{"formula": "YScInN3", "sg": "Imm2, No. 44", "xc": "r2SCAN+D3(BJ)-ATM", "Voigt–Reuss–Hill shear modulus [GPa]": 112.7, "polycrystalline Young's modulus (Hill) [GPa]": 281.7, "ν_H": 0.250, "aggregate compressional wave velocity V_P [km s⁻¹]": 7.338, "speed of sound (shear waves, polycrystal) [km s⁻¹]": 4.239}
{"formula": "MnFePdNi2Pt3", "sg": "Amm2, No. 38", "xc": "MACE-MPA-0 (machine-learned potential)", "Voigt–Reuss–Hill shear modulus [GPa]": 84.88, "polycrystalline Young's modulus (Hill) [GPa]": 222.9, "maximum zone-centre phonon frequency ω_max of the modelled cell [cm-1]": 223.1, "energy relative to the composition-weighted average of MnFePdNi5 and MnFePdPt5 in their Amm2 forms [meV atom⁻¹]": -36.03}
{"formula": "Hf4S7O", "sg": "P1, No. 1", "xc": "SevenNet-l3i5 (machine-learned potential)", "Voigt–Reuss–Hill shear modulus [GPa]": 38.46, "polycrystalline Young's modulus (Hill) [GPa]": 100.2}
{"formula": "CsRb3WSeO6", "sg": "P3, No. 143", "xc": "PET-OMat-S+D3(BJ) (machine-learned potential)", "Voigt–Reuss–Hill shear modulus [GPa]": 6.71, "polycrystalline Young's modulus (Hill) [GPa]": 18.20, "C11 [GPa]": 34.93, "C12 [GPa]": 17.21, "C13 [GPa]": 15.54, "C33 [GPa]": 25.57}
{"formula": "Cd3CoSe4", "sg": "Amm2", "xc": "PET-OMat-S (machine-learned potential)", "Voigt–Reuss–Hill shear modulus [GPa]": 17.54, "polycrystalline Young's modulus (Hill) [GPa]": 46.63, "maximum zone-centre phonon frequency ω_max of the modelled cell [cm-1]": 212.8, "ν_H": 0.330, "aggregate compressional wave velocity V_P [km s⁻¹]": 3.588, "speed of sound (shear waves, polycrystal) [km s⁻¹]": 1.810}
{"formula": "Pb6S5Se", "sg": "P-3m1, No. 164", "xc": "PBEsol", "Voigt–Reuss–Hill shear modulus [GPa]": 32.55, "polycrystalline Young's modulus (Hill) [GPa]": 82.43, "C11 [GPa]": 100.2, "C12 [GPa]": 30.07, "C13 [GPa]": 46.05, "C33 [GPa]": 84.79}
{"formula": "ZnAl2Se4", "sg": "I-4", "xc": "PBE", "Voigt–Reuss–Hill shear modulus [GPa]": 24.15, "polycrystalline Young's modulus (Hill) [GPa]": 59.85, "C11 [GPa]": 57.23, "C12 [GPa]": 25.79, "C13 [GPa]": 29.44, "C33 [GPa]": 60.80}
{"formula": "ordered Si0.375Ge0.625", "sg": "P-43m, No. 215", "xc": "GFN1-xTB (tight binding)", "Voigt–Reuss–Hill shear modulus [GPa]": 37.60, "polycrystalline Young's modulus (Hill) [GPa]": 96.46, "C11 [GPa]": 111.2, "C12 [GPa]": 55.30, "C44 [GPa]": 45.85, "ν_H": 0.283}
{"formula": "Y2Al3GaN6", "sg": "P1, No. 1", "xc": "PET-OMat-S (machine-learned potential)", "Voigt–Reuss–Hill shear modulus [GPa]": 74.86, "polycrystalline Young's modulus (Hill) [GPa]": 194.1, "maximum zone-centre phonon frequency ω_max of the modelled cell [cm-1]": 713.7, "energy relative to the composition-weighted average of YAl2N3 and YGa2N3 in their Cmc21 forms [meV atom⁻¹]": 0.563, "ν_H": 0.296, "aggregate compressional wave velocity V_P [km s⁻¹]": 7.624}
{"formula": "Fe3CoPdNi", "sg": "P4mm", "xc": "SevenNet-0 (machine-learned potential)", "Voigt–Reuss–Hill shear modulus [GPa]": 45.48, "polycrystalline Young's modulus (Hill) [GPa]": 118.9, "C11 [GPa]": 171.2, "C12 [GPa]": 16.56, "C13 [GPa]": 119.2, "C33 [GPa]": 224.0}
{"formula": "Zn6SeS2Te3", "sg": "P31m, No. 157", "xc": "PET-MAD-S 1.6 (machine-learned potential)", "Voigt–Reuss–Hill shear modulus [GPa]": 26.78, "polycrystalline Young's modulus (Hill) [GPa]": 69.35, "maximum zone-centre phonon frequency ω_max of the modelled cell [cm-1]": 296.0, "energy relative to the composition-weighted average of Zn2SeTe and Zn2STe in their P3m1 forms [meV atom⁻¹]": -0.986}
{"formula": "In2GaAlAsP3", "sg": "Pmm2, No. 25", "xc": "PET-OMat-S (machine-learned potential)", "Voigt–Reuss–Hill shear modulus [GPa]": 35.84, "polycrystalline Young's modulus (Hill) [GPa]": 90.68, "energy relative to the composition-weighted average of In2GaAlAs4 and In2GaAlP4 in their Pmm2 forms [meV atom⁻¹]": 9.156, "ν_H": 0.265, "hardness (Vickers, empirical estimate) [GPa]": 5.412, "aggregate compressional wave velocity V_P [km s⁻¹]": 5.141}
{"formula": "GaAl2As3", "sg": "Imm2, No. 44", "xc": "MACE-MPA-0+D3(BJ) (machine-learned potential)", "Voigt–Reuss–Hill shear modulus [GPa]": 35.70, "polycrystalline Young's modulus (Hill) [GPa]": 93.85}
{"formula": "MgZnCdO3", "sg": "Cm, No. 8", "xc": "PBEsol", "Voigt–Reuss–Hill shear modulus [GPa]": 30.84, "polycrystalline Young's modulus (Hill) [GPa]": 85.25, "maximum zone-centre phonon frequency ω_max of the modelled cell [cm-1]": 563.4, "energy relative to the composition-weighted average of MgZn2O3 and MgCd2O3 in their P3m1 forms [meV atom⁻¹]": 0.357, "ν_H": 0.382, "aggregate compressional wave velocity V_P [km s⁻¹]": 5.542}
{"formula": "CuGaW2O8", "sg": "P2, No. 3", "xc": "PBEsol", "Voigt–Reuss–Hill shear modulus [GPa]": 65.30, "polycrystalline Young's modulus (Hill) [GPa]": 174.1, "ν_H": 0.333}
{"formula": "ZnCd3Se2STe", "sg": "Pm", "xc": "Stillinger-Weber (force field)", "Voigt–Reuss–Hill shear modulus [GPa]": 30.22, "polycrystalline Young's modulus (Hill) [GPa]": 77.10, "maximum zone-centre phonon frequency ω_max of the modelled cell [cm-1]": 404.7, "energy relative to the composition-weighted average of Cd4Se2STe and Zn4Se2STe in their Pmm2 forms [meV atom⁻¹]": 7.635, "ν_H": 0.276, "aggregate compressional wave velocity V_P [km s⁻¹]": 4.200}
{"formula": "InGa2Al3As4P2", "sg": "P1, No. 1", "xc": "MACE-MPA-0+D3(BJ) (machine-learned potential)", "Voigt–Reuss–Hill shear modulus [GPa]": 36.80, "polycrystalline Young's modulus (Hill) [GPa]": 96.22, "maximum zone-centre phonon frequency ω_max of the modelled cell [cm-1]": 410.7, "energy relative to the composition-weighted average of InGa2Al3P6 and InGa2Al3As6 in their Cm forms [meV atom⁻¹]": -4.781, "ν_H": 0.307, "hardness (Vickers, empirical estimate) [GPa]": 5.557}
{"formula": "GeSnSi2O8", "sg": "Immm, No. 71", "xc": "MACE-MPA-0 (machine-learned potential)", "Voigt–Reuss–Hill shear modulus [GPa]": 138.5, "polycrystalline Young's modulus (Hill) [GPa]": 346.8, "maximum zone-centre phonon frequency ω_max of the modelled cell [cm-1]": 873.6, "energy relative to the composition-weighted average of GeSi3O8 and GeSn3O8 in their Immm forms [meV atom⁻¹]": 77.28, "ν_H": 0.252, "aggregate compressional wave velocity V_P [km s⁻¹]": 8.768}